[r²SCAN+rVV10] a 2-atom Nb cluster on α-cristobalite SiO2(101) with 2.4 OSiMe3 and 2.4 OH per nm², lowest heaped or upright form (remark: may include a change of the surface itself; an atom lies within the surface): shortest Nb-Nb distance in the cluster = 2.09 Å, d_min(O_surf) = 2.42 Å, net Bader charge of the cluster = 0.34 e, m_s of the cluster (Hirshfeld, net) = 0.1 Bohr magnetons, cluster–support adhesion energy, E_adh (gas-phase cluster fixed in the adsorbed geometry as reference, positive for binding) = 1.15 eV
[rev-vdW-DF2 on r²SCAN+rVV10 geometries] amorphous hydrogenated silicon carbonitride (a-SiCN:H) containing 21 at.% hydrogen (Si₄₆N₃₂C₂₆H₂₈ model), reaction Si-N + H2 → Si-H + H-N of one molecule with one Si-N bond, at one 1.84 Å bond picked for a low product, with the attacked Si bonded to 1 N and 3 C, and the leaving N to 3 Si at angles of 84° and 132° to the bond (remark: barely checked against measurements; the glass is a bond-switching model; this glass's gap and easiest reactions may be those of defects; probably about 0.2 eV too low, to judge by coupled cluster on molecules): E(TS) − E(free molecule) − E(empty glass) = 1.31 eV, reaction barrier measured from the molecule's most stable state beside the bond = 1.39 eV
[HSE06] GaAlSb₂ (space group P4̄m2, #115), Na_{Ga} defect, an ordered alloy, with the pure elements as reservoirs (remark: not checked against measurements): E_form (E_F at midgap) = 1.75 eV, lowest-formation-energy charge state at midgap = -2 e, charge-state 0 formation energy (E_F at the VB maximum) = 2.20 eV, charge-state -1 formation energy (E_F at the VB maximum) = 2.33 eV, charge-state -2 formation energy (E_F at the VB maximum) = 2.84 eV
[r2SCAN] Nb₂N (space group P3̄1m, #162), Cl trapped at a vacancy of N, the lowest of the inequivalent N sites, Cl next to 6 Nb (remark: not checked against measurements; the lowest interstitial has a host atom off its site, which may take a high barrier to reach; in the undisturbed crystal it would dissolve less, bind to vacancies more strongly and perhaps move faster): E_b of interstitial Cl to the vacancy (no ZPE, E_b > 0 for attraction) = 2.29 eV, E_bind(Cl_i–vacancy) incl. ZPE (attraction positive) = 2.29 eV
[HSE06 on r²SCAN geometries] extra Mo atom in amorphous SiOₓ with x = 1.75, charge 0, mean over cells (remark: not checked against measurements; the glass is a bond-switching model): E_m for migration 10 Å away from the lowest-energy site = 2.17 eV
[HSE06 on r²SCAN geometries] a-Ga-Zn-O (cation ratio Ga:Zn = 2:1), O atom (neighbours Ga at 1.82 Å (which has 4 O), Ga at 1.85 Å (4 O), Zn at 2.07 Å (5 O); 2.41 Å from the defect) at an O vacancy with one H 2.2 Å away (charge -1; as H on metal; the missing O was bonded to 2 Ga and 1 Zn; the metals nearest to the vacant site are Ga at 1.2 Å, Zn at 1.9 Å, Ga at 2.4 Å, Ga at 2.7 Å and Zn at 3.1 Å) (remark: such values missed their lab check; a learned potential made the glass; metals trap two of the electrons): ¹⁷O quadrupole coupling C_Q (eQV_zz/h) = 5.39 MHz, quadrupolar asymmetry parameter η_Q = 0.36
[r²SCAN on r²SCAN+rVV10 geometries] bare TiO₂ anatase (101) surface, surface O atom (bonded to 2 Ti, and to O of the adsorbate; 0.1 Å above the adsorbate-free surface's top heavy atom) beside adsorbed atomic O, coverage 0.86 per nm²: atoms-in-molecules (AIM) charge on O in the ground state = -0.54 e, Bader charge on O in the core-hole state, including the charge of the hole = -0.32 e
[ωB97M-V/SMD//B3LYP-D4 with no outer waters] aqueous conversion of [PbBr(H2O)4]⁺ (roughly square pyramidal, singlet) to [PbBr(H2O)3]⁺ (seesaw, singlet), balanced by liquid water (remark: not checked against measurements): standard free energy change ΔG° at 25 °C = -7.5 kJ/mol
[RPBE//r²SCAN+rVV10] H-Si(110) surface with each top Si atom singly terminated, etch step (*Si)(*SiH)2SiBr + HBr(g) → (*SiH)2SiBr2 + *SiH (HBr breaking the Si-Si back bond), 1.25 nm² cell (remark: not checked against measurements): reactant adsorption energy (negative if bound) = 0.02 eV, product energy relative to the separated reactants = -0.05 eV
[rev-vdW-DF2] extra H atom on IrAl(110) (Al/Ir termination) at a pre-existing H coverage of 11.7 nm⁻², 1.02 nm² cell: net charge of the adsorbed species by Bader analysis = -0.21 e, ΔWF on adsorption = -0.17 eV, maximum harmonic vibrational wavenumber of the adsorbate = 1979 cm^-1
[HSE06 on r²SCAN geometries] InGaZnO₄ (amorphous), Zn atom (bonded to 4 O; to 5 O without the defect; 2.36 Å from the defect) at an O vacancy (charge +2; the missing O was bonded to 1 In and 2 Zn; nearest metals Zn at 2.0 Å, In at 2.2 Å, Zn at 2.4 Å, Ga at 2.7 Å and Ga at 2.7 Å) (remark: such values missed their lab check; a learned potential made the glass): ⁶⁷Zn quadrupole coupling constant (C_Q) = -14.1 MHz
[ωB97M-V/SMD//B3LYP-D4] first transition state in the aqueous oxidation of the Ge-Si bond of Ge(OH)2-Si on an edge of a ten-atom cage cut from silicon and capped with H, as on a (100) face, with Si elsewhere (a cluster model of SiGe) by peracetic acid, 3 further explicit waters, etchant at 1 mol/L, multistep oxidation; at this point: Si-O forms: Wiberg index of the scissile Ge–Si bond to the leaving group = 0.94, IAO partial charge of the central Ge = 0.85 e, charge of the departing Si atom in the intrinsic atomic orbital basis = 0.14 e
[RPBE on r²SCAN geometries] Ga_W in a-W₃₉Si₂₃N₃₈, mean over sites (remark: not checked against measurements; a learned potential made the glass; some hops don't start from their lowest state; sites were chosen for an easy hop of the host's atom): binding energy to a neighboring W vacancy (positive = attractive) = 0.26 eV
[HSE06 ΔSCF] GaN capped with Si₃N₄ on its polar surfaces, N atom (bonded to 2 H at 1.01 Å and 1 Si at 1.70 Å; bonded to the added H; 1.6 Å into the amorphous Si3N4 from the interface at the N face (000-1) of GaN) at interstitial H (charge +1; 1.9 Å into the amorphous Si3N4 from the interface at the N face (000-1) of GaN) in a stack (remark: atoms' shifts narrowly missed their lab check; one small model of the interface): ΔE_B(N 1s) relative to the same atom in the defect-free system = 0.56 eV
[LC-ωPBE-D3(BJ)/SMD//B3LYP-D4] the aqueous cleavage of the Si-Si bond of SiH3-SiH3 (a cluster model of silicon) by HF, 1 further explicit water, etchant at 1 mol/L, direct path with no adduct (remark: this method missed its lab check; the change with temperature is unreliable; a structure keeps a stray imaginary mode): common logarithm of the transition-state theory (TST) rate per bond per second in 1 molar etchant at 80 °C = -11.3
[harmonic transition-state theory on optB88-vdW//rev-vdW-DF2] SiH₂Cl₂* → SiHCl₂* + H* over RuSi(110) in the CsCl structure type, Ru/Si-terminated, carrying 16.5 Ru/nm², 0.97 nm² cell (remark: the same calculation in rev-vdW-DF2 missed its lab check on clean surfaces' barriers; the surface itself rearranges; the program warned about an electronic state; no saddle was found on the path; further bonds break past the saddle): log10 of the fraction of gas-phase collisions with the surface that lead to reaction at 300 °C = 0.0
[HSE06] corundum (Al₂O₃), nearest-neighbor Hf_{Al}–F_{O} pair, charge +1, spin 1/2, about C1 symmetry, nucleus: O with 4 Al at 1.88 to 2.04 Å, 3.03 Å from the atom with the most spin: principal component of A(¹⁷O) with the smallest absolute value = -28.8 MHz, ¹⁷O HFC principal value A_ii (second largest in magnitude) = -29.0 MHz, largest-magnitude principal value of the ¹⁷O hyperfine tensor = -37.5 MHz, core-polarisation term of the isotropic ¹⁷O HFCC = 1.56 MHz
[ωB97M-V/SMD//B3LYP-D4] the aqueous cleavage of the Cd-Te bond of Cd(OH)(H2O)2-TeH (a cluster model of CdTe) by HCl, 3 further explicit waters, etchant at 1 mol/L, its parts already together, a path on which the metal first binds the new group (remark: this method missed its lab check; a structure keeps a stray imaginary mode; includes the metal's uptake of water; the metal may hold too few waters): electronic complexation energy (reactant complex minus separated reactants) = -148.6 kJ/mol, electronic energy of the first transition state (Cd-Cl bond formation) relative to the separated reactants = -133.9 kJ/mol, electronic energy ΔE of the intact-bond intermediate with a new non-aqua ligand on the metal, measured from the isolated reactants = -165.6 kJ/mol, electronic energy ΔE of the second TS (rupture of the Cd–Te bond) measured from the separated reactants = -102.1 kJ/mol, electronic energy ΔE of the product complex referenced to the free reactants = -107.9 kJ/mol
[HSE06] an N dangling bond (backed by two Ga and one Al) with O in place of the N near the interface of Si3N4 on the polar faces of Al0.25Ga0.75N, 1.0 Å into the Al0.25Ga0.75N from interface 2, the N face, (000-1), of Al0.25Ga0.75N against Si3N4 (remark: one site in one model): total spin moment in charge state 0 = 0.00 Bohr magnetons, minimum bond length at the O atom (O–Al bond), charge state 0 = 1.816 Å, partial charge of the oxygen atom from intrinsic atomic orbitals, charge state 0 = -0.79 e
[DD-PBE0 on HSE06 geometries] wurtzite GaN (space group P63mc), B on Ga's site next to Mn on Ga's site, charge +2, spin 1, about Cs symmetry, nucleus: Ga with 4 N at 1.92 to 2.00 Å, 3.16 Å from the atom with the most spin, mean of 2 alike: ⁶⁹Ga nuclear quadrupole coupling eQV_zz/h = 27.8 MHz, net spin within the atom's Voronoi cell = 0.010 electrons
[RPBE on rescaled r²SCAN geometries] an extra H atom in amorphous Ti42C17N41, in one cell, at the most stable site, with nearby atoms N 1.02, C 2.06, N 2.11 Å away, without zero-point energy (remark: not checked against measurements; a learned potential made the glass): solution energy E_sol at the lowest-energy site (per atom, referenced to H₂ gas) = -0.23 eV
[rev-vdW-DF2] Cl migration in bulk Cu (remark: the same calculation in r2SCAN missed its lab check): relative energy of substitutional Cl, referenced to the most stable Cl state there = 0.00 eV, ΔE(Cl_Cu–V_Cu) vs. the lowest-energy Cl configuration there = 0.36 eV
[B2GP-PLYP-D3(BJ)//ωB97X-D3(BJ)] gaseous VH(OEt)3, name: triethoxohydridovanadium (remark: not checked against measurements): vertical ionisation energy (VIE) = 6.86 eV, ionization energy (adiabatic, cation rearranged) = 6.20 eV, vertical electron affinity (VEA) = 0.24 eV, adiabatic electron affinity E_ea = 1.26 eV, VDE (anion) = 2.06 eV
[PBEsol ΔSCF on r²SCAN+rVV10 geometries] adsorbate-free Ge(100) with buckled Ge-Ge dimers in a p(2×2) arrangement, O atom (bonded to C; O-C 1.16 Å) of intact adsorbed dicobalt hexacarbonyl tert-butylacetylene, coverage 0.78 per nm² (remark: its lab check passed, but had no case like this; partly dissociated, with a bond stretched by over 18%): E_B(O 1s) (adsorbate-free surface E_vac = 0, calibrated to one experimental line) = 537.02 eV